Task: estimate the binary-encounter-Bethe (BEB) theory on G0W0 levels//ωB97X-D3(BJ) result for gaseous Nb(SH)3 (name: tris(sulfanyl)niobium) (remark: not checked against measurements).
Answer: electron-impact total ionization cross section (TICS) at 8 eV 0.000768 Å², electron-impact total ionization cross section (TICS) at 10 eV 0.437 Å², electron-impact total ionization cross section (TICS) at 12 eV 2.05 Å², electron-impact total ionization cross section (TICS) at 15 eV 5.21 Å², electron-impact total ionization cross section (TICS) at 20 eV 9.84 Å² and electron-impact total ionization cross section (TICS) at 30 eV 15.3 Å²

Task: estimate the binary-encounter-Bethe (BEB) theory on G0W0 levels//ωB97X-D3(BJ) result for gaseous Sc(OH) (name: hydroxoscandium) (remark: not checked against measurements; spin-contaminated).
Answer: electron-impact total ionization cross section (TICS) at 8 eV 0.945 Å², electron-impact total ionization cross section (TICS) at 10 eV 1.86 Å², electron-impact total ionization cross section (TICS) at 12 eV 2.57 Å², electron-impact total ionization cross section (TICS) at 15 eV 3.69 Å², electron-impact total ionization cross section (TICS) at 20 eV 5.04 Å² and electron-impact total ionization cross section (TICS) at 30 eV 6.47 Å²

Q: What does binary-encounter-Bethe (BEB) theory on Hartree-Fock orbitals with an ωB97M-V threshold give for gaseous Y(NHMe)3 (name: tris(methylamido)yttrium) (remark: not checked against measurements)?
A: The electron-impact total ionization cross section (TICS) at 8 eV is 0.0187 Å², the electron-impact total ionization cross section (TICS) at 10 eV is 0.682 Å², the electron-impact total ionization cross section (TICS) at 12 eV is 1.73 Å², the electron-impact total ionization cross section (TICS) at 15 eV is 3.78 Å², the electron-impact total ionization cross section (TICS) at 20 eV is 8.17 Å² and the electron-impact total ionization cross section (TICS) at 30 eV is 14.2 Å².

Q: What does binary-encounter-Bethe (BEB) theory on G0W0 levels//ωB97X-D3(BJ) give for gaseous MoO(OEt) (name: ethoxooxomolybdenum) (remark: not checked against measurements)?
A: The electron-impact total ionization cross section (TICS) at 8 eV is 0.0183 Å², the electron-impact total ionization cross section (TICS) at 10 eV is 0.374 Å², the electron-impact total ionization cross section (TICS) at 12 eV is 0.957 Å², the electron-impact total ionization cross section (TICS) at 15 eV is 2.53 Å², the electron-impact total ionization cross section (TICS) at 20 eV is 5.60 Å² and the electron-impact total ionization cross section (TICS) at 30 eV is 9.90 Å².

Q: What does binary-encounter-Bethe (BEB) theory on Hartree-Fock orbitals with an ωB97M-V threshold give for gaseous Sc(NMe2)3 (name: tris(dimethylamido)scandium) (remark: not checked against measurements)?
A: The electron-impact total ionization cross section (TICS) at 8 eV is 0.0904 Å², the electron-impact total ionization cross section (TICS) at 10 eV is 0.862 Å², the electron-impact total ionization cross section (TICS) at 12 eV is 1.93 Å², the electron-impact total ionization cross section (TICS) at 15 eV is 4.28 Å², the electron-impact total ionization cross section (TICS) at 20 eV is 9.93 Å² and the electron-impact total ionization cross section (TICS) at 30 eV is 18.4 Å².

Q: What does binary-encounter-Bethe (BEB) theory on G0W0 levels//ωB97X-D3(BJ) give for gaseous SrO (name: strontium monoxide) (remark: not checked against measurements)?
A: The electron-impact total ionization cross section (TICS) at 8 eV is 1.67 Å², the electron-impact total ionization cross section (TICS) at 10 eV is 3.32 Å², the electron-impact total ionization cross section (TICS) at 12 eV is 4.65 Å², the electron-impact total ionization cross section (TICS) at 15 eV is 6.16 Å², the electron-impact total ionization cross section (TICS) at 20 eV is 7.79 Å² and the electron-impact total ionization cross section (TICS) at 30 eV is 9.43 Å².

Q: What does binary-encounter-Bethe (BEB) theory on G0W0 levels//ωB97X-D3(BJ) give for gaseous HfCl2(NEtMe) (name: dichloro(ethylmethylamido)hafnium) (remark: not checked against measurements)?
A: The electron-impact total ionization cross section (TICS) at 8 eV is 0.183 Å², the electron-impact total ionization cross section (TICS) at 10 eV is 0.650 Å², the electron-impact total ionization cross section (TICS) at 12 eV is 1.35 Å², the electron-impact total ionization cross section (TICS) at 15 eV is 4.19 Å², the electron-impact total ionization cross section (TICS) at 20 eV is 9.48 Å² and the electron-impact total ionization cross section (TICS) at 30 eV is 16.6 Å².

Q: What does binary-encounter-Bethe (BEB) theory on G0W0 levels//ωB97X-D3(BJ) give for gaseous Y(NH2)(NEtMe)2 (name: amidobis(ethylmethylamido)yttrium) (remark: not checked against measurements)?
A: The electron-impact total ionization cross section (TICS) at 8 eV is 0.133 Å², the electron-impact total ionization cross section (TICS) at 10 eV is 1.25 Å², the electron-impact total ionization cross section (TICS) at 12 eV is 2.82 Å², the electron-impact total ionization cross section (TICS) at 15 eV is 6.28 Å², the electron-impact total ionization cross section (TICS) at 20 eV is 13.3 Å² and the electron-impact total ionization cross section (TICS) at 30 eV is 22.9 Å².